LAK + Landauer transport predicts that the Σ65 (11 3 0)[001] symmetric tilt grain boundary in bcc W (remark: the same calculation in r2SCAN missed its lab check) has an area-normalized resistance of 1.13 fΩ m², a mean electron reflectivity of 46.5 % and a ballistic Landauer conductance per unit area of 0.4128 ×10¹⁵ S/m².
r2SCAN + T-matrix and Boltzmann transport predicts that Na at the Ga position (Na_Ga) in β-Ga2O3 [No. 12] (octahedral Ga site, charge -2, no free-carrier scattering, averaged over directions) (remark: this method missed its lab check on dopants that give free carriers; the defect's scattering is probably a little low) has a defect concentration giving ΔκL/κL,0 = −10% at 300 K of 7.9e+19 cm⁻³.
r²SCAN gives a Zn atom (bonded to 4 O; 3.67 Å from the defect) at interstitial H (charge -1; as H on metal; nearest metals Ga at 1.7 Å, Zn at 1.7 Å, Ga at 3.0 Å, In at 3.3 Å and Ga at 3.4 Å) in amorphous InGaZnO4 (remark: not checked against measurements; a learned potential made the glass; the structure isn't a minimum in HSE06; usually not the lowest form at this charge; without the cell's charged background, about 0.2 eV higher per unit of positive charge; with the core hole its sign may differ) an initial-state Zn 1s core-level shift (CLS) from the mean Zn binding energy in the defect-free film of -0.01 eV and an initial-state Zn 1s core-level binding energy shift relative to the same atom in the defect-free structure of -0.28 eV.
r2SCAN+rVV10//rev-vdW-DF2 gives (CH3)3CN adsorbate on the silicon-terminated (112) face of tetragonal-phase WSi2 (remark: the same calculation in rev-vdW-DF2 missed its lab check) a ΔEf (vs. CH4(g), NH3(g), H2(g)) of 2.09 eV.
rev-vdW-DF2 predicts that CHCCHC* dissociation to 2 CHC* on Ru(0001) pre-covered with 3.9 O atoms/nm² (1.02 nm² cell) (remark: this method missed its lab check on clean surfaces' barriers; the layer rearranges into a higher form than its reference, and a lower one may exist) has an activation energy from the adsorbed reactant of 1.54 eV, a reverse activation energy relative to the separately adsorbed products of 1.04 eV and a TS energy shift, covered minus clean surface, gas-referenced of 1.09 eV.
r2SCAN+rVV10 gives the reaction H2O → OH* + H* (dissociative adsorption) on adsorbate-free Rh(111) (0.99 nm² cell) (remark: not checked against measurements; r2SCAN+rVV10's magnetism here may be an artefact) a pre-reaction adsorption energy, negative when bound of -0.63 eV, a ΔE_rxn from the separated reactants to the product of -0.69 eV and a reaction energy relative to the separated reactants, product at the best site found of -0.77 eV.
transition-state theory on optB88-vdW//r2SCAN+rVV10 gives the reaction N-H* + HfCl4 → N-HfCl3* + HCl at a full inhibitor layer of benzotriazole (bound by benzotriazole + NH2* → C6H4N3* + NH3; 3.4 per nm²), less one molecule per cell, on amorphous Si3N4 surface with 4.3 NH2 nm⁻² and 4.3 NH nm⁻² (1.16 nm² cell, gas at 10 Pa) (remark: not checked against measurements; from a constrained structure, not a true saddle; its edge-sharing tetrahedra may be unusually reactive; one patch of a glass that a learned potential made; the slab has a lower form; with estimated vibrations) a log10 of net reaction events per site per second at 150 °C, disregarding competing reactions of -2.3, a log10 of net reaction events per site per second at 250 °C, disregarding competing reactions of -0.2 and a log10 of net reaction events per site per second at 350 °C, disregarding competing reactions of -0.2.
LC-ωPBE-D3(BJ)/SMD//B3LYP-D4 gives the oxidation of the Si-Si bond in the silicon cluster model Si(SiH3)(OH)2-SiH3 by H2SO5 in aqueous solution (3 further explicit waters, etchant at 1 mol/L, its parts already together, one-step oxidation) (remark: this method missed its lab check) a G_rel of the reactant complex (RC) at 25 °C, with the infinitely separated reactants set to zero of 16.2 kJ mol⁻¹, a Gibbs energy of the transition state relative to the separated reactants (2 Si-O bonds form, Si-Si breaks, O-O breaks and H transfer, 25 °C) of 146.1 kJ/mol and a Gibbs energy ΔG of the post-reactive complex relative to the reactants at infinite separation (25 °C) of -534.7 kJ mol⁻¹.
scalar-relativistic CCSD(T) gives a single gas-phase pair of neutral Ti and I atoms (lowest electronic state found, classical scattering by the repulsive part of the potential, by centre-of-mass energy) (remark: not checked against measurements; less sure, as one determinant describes the pair poorly) an elastic momentum-transfer cross section Qm at 100 eV of 4.88 Å², an elastic momentum-transfer cross section Qm at 300 eV of 2.95 Å², an elastic momentum-transfer cross section Qm at 1000 eV of 1.49 Å² and an elastic momentum-transfer cross section Qm at 3000 eV of 0.758 Å².
scalar-relativistic MP2 predicts that a single gas-phase pair of neutral Cr and In atoms (lowest electronic state found, head-on collision, by centre-of-mass energy) (remark: not checked against measurements; less sure, as one determinant describes the pair poorly) has a r_min(E = 100 eV) of 1.101 Å.
ωB97M-V//r2SCAN+rVV10 with a CCSD(T) cluster correction predicts that the reaction O-H* + SiH2(NEt2)2 → O-SiH2(NEt2)* + HNEt2 (first ligand exchange) on Si(100)-(2×1) with OH-Si-Si-H dimers, all oriented the same way along the row (1.18 nm² cell) (remark: r2SCAN+rVV10 missed its lab check on barriers; crowded by its periodic images) has an activation energy with respect to the adsorbed reactant of 0.32 eV, an apparent activation energy (TS relative to the separated reactants) of -0.56 eV and a reverse barrier from the adsorbed products of 0.90 eV.
HSE06-D3(BJ)//r2SCAN+rVV10 gives the reaction O-H* + MoCl5 → O-MoCl4* + HCl at a full inhibitor layer of butanethiol (bound by BuSH + OH* → C4H9S* + H2O; 3.0 per nm²), less one molecule per cell, on hydroxylated monoclinic ZrO2 (-111) surface with a bridging OH density of 4.5 nm⁻² (1.33 nm² cell) (remark: not checked against measurements) an energy of the separated products relative to the separated reactants of -1.36 eV.
rev-vdW-DF2//r2SCAN+rVV10 gives the reaction O-H* + CoCp2 → O-Co(C5H5)* + CpH (first ligand exchange) on α-cristobalite SiO2(101) terminated by 4.9 non-geminal single silanol groups per nm² (1.63 nm² cell) (remark: r2SCAN+rVV10 missed its lab check on barriers; a higher saddle may lie on the way; a spin crossing wasn't calculated; its electronic state is in doubt) an overall energy barrier including desorption (largest rise from any state to a later one) of 2.10 eV.
HSE06 (partly with r2SCAN force constants) + T-matrix and Boltzmann transport predicts that Rh at the Si position (Rh_Si) in 4H-SiC [No. 186] (4H polytype, hexagonal (h) Si site, charge +1, no free-carrier scattering, 1e20 defects/cm³) (remark: the same calculation in r2SCAN missed its lab check on dopants that give free carriers; the defect's scattering is probably a little low; from a small supercell, whose images affect the defect strongly) has a mean phonon-defect scattering rate at 2 THz (force-constant perturbation only) of 0.053 ns⁻¹, a mean phonon-defect scattering rate at 3 THz (force-constant perturbation only) of 0.29 ns⁻¹, a mean phonon-defect scattering rate at 4 THz (force-constant perturbation only) of 1.0 ns⁻¹, a mean phonon-defect scattering rate at 6 THz (force-constant perturbation only) of 11 ns⁻¹, a mean phonon-defect scattering rate at 8 THz (force-constant perturbation only) of 110 ns⁻¹ and a mean phonon-defect scattering rate at 12 THz (force-constant perturbation only) of 56 ns⁻¹.
r2SCAN+rVV10 gives a C atom (bonded to H and 2 O) of intact adsorbed HCOOH on (110) surface of molybdenum with a 2×1 superstructure of oxygen in threefold hollows at half-monolayer coverage (coverage 0.89 per nm²) (remark: at best metastable, as a reacted form is lower) a d_C-H of 1.09 Å, a smallest bond length d(C–O) of 1.25 Å, a largest bonded C–O distance of 1.27 Å and a Δz above the uppermost heavy atom of the adsorbate-free surface of 1.9 Å.
PBEsol ΔSCF on r2SCAN+rVV10 geometries gives a Cl atom (bonded to Hf, and to Hf of the surface; accepting an H bond from O; one of 2 alike) of intact adsorbed HfCl4 on hydroxyl-covered monoclinic HfO2(-111) with OH densities of 2.3 nm⁻² (terminal) and 2.3 nm⁻² (bridging) (coverage 0.76 per nm²) (remark: not checked against measurements; partly dissociated, with a bond stretched by over 18%; at best metastable, as a reacted form is lower; a bond of the surface opens) a ΔBE(Cl 2p3/2) vs. Cl bonded to Hf in HfCl4(g) of -2.39 eV.
transition-state theory on rev-vdW-DF2//r2SCAN+rVV10 predicts that the reaction [C4H9S]* + Mo(C6H6)2 → [C4H9S]Mo(C6H6)* + C6H6 at a full inhibitor layer of butanethiol (bound by BuSH → C4H9S* + ½ H2; 5.6 per nm²), less one molecule per cell, on bare TiN(100) surface (1.78 nm² cell, gas at 10 Pa) (remark: not checked against measurements; from a constrained structure, not a true saddle; the reference layer relaxed to a lower form; with estimated vibrations) has a log10 of the first-order rate constant for reaction of the adsorbed species, in s⁻¹, at 250 °C of -23.8.
r²SCAN predicts that an O vacancy (charge +2) in amorphous indium gallium zinc oxide with an atomic ratio of In:Ga:Zn = 1:1:4 (remark: not checked against measurements; a learned potential made the glass; without the cell's charged background, about 0.2 eV higher per unit of positive charge; with the core hole its sign may differ; some sites include a lasting rearrangement of the glass) has a defect-induced change in the average initial-state 1s binding energy of the same oxygen atoms within 4 Å of the defect (mean across 16 sites) of 0.18 eV, an initial-state O 1s core-electron binding energy shift (ΔCEBE) from the same atoms in the defect-free host, averaged over O within 4 Å of the defect, minimum of 16 sites sampled of -0.06 eV and an initial-state O 1s BE shift (avg. over O within 4 Å of the defect vs. same atoms without it, max. of 16 sites) of 0.33 eV.
RPBE predicts that the asymmetric 21.8° grain boundary (1 -5 3)/(1 -17 5) (Σ21) in CsCl-type IrAl (remark: not checked against measurements) has a grain boundary formation energy of 1.39 J/m2.
HSE06 on r2SCAN geometries gives a Ga atom (bonded to 4 O; 3.79 Å from the defect) at interstitial H (charge +1; as a hydroxyl; nearest metals Ga at 2.4 Å, In at 2.6 Å, In at 2.6 Å, In at 2.9 Å and In at 3.2 Å) in In-Ga-O in the amorphous phase (In:Ga at. ratio 1:1) (remark: such values missed their lab check; a learned potential made the glass) a ⁷¹Ga QCC (C_Q) of -26.1 MHz.
r2SCAN+rVV10 gives t-Hf0.5Zr0.5O2 (space group P42/nmc) co-doped with 6.25% Al and 3.12% Ge on cation sites plus 1.56% compensating V_O per O site (stress-free, one quasi-random Zr15Hf14Al2GeO63 cell) (remark: the tetragonal cell is distorted, and is tetragonal only on average) a volumetric mass density of 7.833 g/cm^3 and an effective IR-active phonon frequency of 266 cm^-1.
r²SCAN gives an O atom (bonded to 2 Ga and 1 Zn at 1.81 to 1.97 Å) in amorphous indium gallium zinc oxide with an atomic ratio of In:Ga:Zn = 1:3:6 (defect-free, quenched sample 1) (remark: such values missed their lab check; a learned potential made the glass) a ¹⁷O C_Q of 5.80 MHz and a quadrupolar asymmetry parameter ηQ of 0.52.
r²SCAN predicts that a-Ga-Zn-O (Ga:Zn = 5:1) containing an H_i defect (174-atom sample no. 8) (remark: a learned potential made the glass; the activation energy is too high, to judge by measurements) has an activation energy for long-range migration out of the deepest trap site, charge +1 of 1.29 eV.
rev-vdW-DF2//r2SCAN+rVV10 gives BH3 adsorbed at the bare (0001) face of α-Al2O3 (coverage 0.73 per nm², intact) (remark: not checked against measurements; counts from the monomer, though the vapour can be largely dimers) an Ead (negative values indicate attraction to the surface) of -1.85 eV.